Computed values

| formula | case | theory | remark | ¹⁷⁷Hf isotropic hyperfine parameter a_iso [MHz] | dipolar ¹⁷⁷Hf hyperfine coupling constant T (A∥ = a_iso + 2T) [MHz] |
|---|---|---|---|---|---|
| ferroelectric orthorhombic HfO₂ | O-Ti pair (Oᵢ–Ti_Hf), charge -1, spin 1/2, about C1 symmetry, nucleus: Hf with 8 O at 2.08 to 2.46 Å, 2.09 Å from the atom with the most spin | r²SCAN on HSE06 geometries | this charge is never the stable one; the electron may be partly the host's own; the isotropic part lacks core polarization | -22.5 | 0.83 |